rhodium monosilicide (No. 62), chlorine diffusing interstitially, at rest Cl takes a site of Si and pushes that atom out, at the highest saddle for diffusion along [010], Cl next to 3 Si and 2 Rh, host Si displaced off the lattice sites; DFT-r2SCAN; lower vibrational energy ħω of Cl perpendicular to the migration path (host atoms fixed) 25 meV; upper local-mode energy ħω_⊥ of chlorine transverse to the path (frozen host) 44 meV
niobium diboride (No. 191), chlorine at an interstitial site, most stable site, Cl next to 1 B; DFT-r2SCAN (remark: the real crystal is probably full of vacancies, unlike this ideal one); Cl vibrational energy ħω (lowest of three modes, frozen host lattice) 55 meV; Cl vibrational energy ħω (middle of three modes, frozen host lattice) 55 meV; highest of the three localised-mode energies of chlorine (frozen host) 61 meV
AlTi2N (No. 194), chlorine diffusing interstitially, at the highest saddle for diffusion within the (001) plane, Cl next to 3 Al and 3 Ti and 1 N; DFT-r2SCAN; Cl vibrational energy ħω (lowest of three modes, frozen host lattice) 30 meV; Cl vibrational energy ħω (middle of three modes, frozen host lattice) 31 meV; highest of the three localised-mode energies of chlorine (frozen host) 36 meV
RuTi (Pm-3m), interstitial Cl, most stable site, Cl next to 2 Ru and 4 Ti; DFT-r2SCAN; Cl vibrational energy ħω (lowest of three modes, frozen host lattice) 39 meV; Cl vibrational energy ħω (middle of three modes, frozen host lattice) 39 meV; highest of the three localised-mode energies of chlorine (frozen host) 70 meV